Calculated properties

* manganese substituting for aluminum at the coincidence interface of Al3Sc(111) with N-terminated wurtzite-type AlN(000-1), areal solute density 1/1.16 nm⁻², commensurate 4:13 surface cells, θ = 13.9°, ε(AlN) = 3.2%, 3.2%: GGA-PBEsol (remark: not checked against measurements; an idealized interface, with no sites tried inside the AlN) segregation energy from a substitutional site in bulk Al3Sc (negative if bound) (most stable site) -0.54 eV
* Ti on the Al site at the coincidence interface between Al3Sc(111) and N-terminated TaN(0001) in the WC structure, solute replacing the most compressed Al atom, one per 0.87 nm², 1:4 surface-cell coincidence, 0° rotation, strain on TaN -1.6% and -1.6%: r²SCAN (remark: not checked against measurements; an idealized interface, with no sites tried inside the TaN; the solute has traded sites with a host atom; the solute relaxes over 1 Å off that site) segregation energy from a substitutional site in bulk Al3Sc (negative if bound) -1.23 eV
* Σ5 (310)[001] symmetric tilt CSL boundary in L1₂ Al3Sc with Al substituted by Zn, solute swapped for an Al atom 0.4 Å from the plane of the boundary, one per 1.06 nm² of boundary area: r²SCAN (remark: not checked against measurements) segregation energy from a substitutional site in bulk Al3Sc (negative if bound) -0.25 eV